DFT results

crystal, space group, functional, largest atom-resolved magnetic moment [μB], volume magnetization μ0M [T], E(lowest non-FM order) − E(FM) [meV per magnetic atom]
Fe₄O₅, "Cmcm, no. 63", r2SCAN, 3.61, 0.00, -93